With RPBE//rev-vdW-DF2, we obtain for SiBr3I/TaSi2(10-12) (Si-terminated) (remark: the same calculation in rev-vdW-DF2 missed its lab check) an adsorption energy (negative if bound) of 0.34 eV and a formation energy (against HBr(g), SiH4(g), HI(g) and H2(g)) of -2.21 eV.
Calculations on the Si–vacancy complex (SiGa–VO) in monoclinic IGZO (InGaZnO4) (P2/m, No. 10) (cations ordered, O site, first shell of 1 Ga + 3 In with mean distance 2.15 Å, m_tot = 1 μB at q = +2 and 0 μB at q = +1, metastable (not lowest-energy) state at q = +1) with HSE (remark: one charge is never the lowest (negative U); the pair isn't bound at some charges) yield a transition level above valence band (+2/+1) of 2.67 eV and a transition level below conduction band (+2/+1) of 0.35 eV.
With r2SCAN on r2SCAN+rVV10 geometries, we obtain for a Cl atom (bonded to 3 W of the surface; one of 2 alike) of reacted TiCl4 (split into Cl2Ti (on W) and 2 × Cl (on W)) on bare W(110) (coverage 0.88 per nm²) (remark: other products may be lower) a Bader charge of Cl (ground state) of -0.66 e, a Bader charge of Cl (with the core hole, counting its charge) of -0.14 e and an adsorbate's gain of Bader electrons with the core hole (which overstates the charge transfer) of 0.55.
Calculations on TiO2 in the rutile structure with In on 4 of the Ti sites and vacancies on 2 of the O sites in 8 formula units (lowest arrangement found, stress-free, space group Imma, the ideal rutile cell's axes a ≤ b, single domain at 0 K and fixed strain) with LDA (remark: the same calculation in r2SCAN+rVV10 missed its lab check; the rutile cell is probably only metastable; undoped rutile TiO2 comes out much too soft) yield a permittivity between fields of ±1 MV/cm (along c) of 24.2, a polarization induced by 1 MV/cm (along c) of 2.06 μC/cm² and an energy density stored at 1 MV/cm (along c) of 1.02 J/cm³.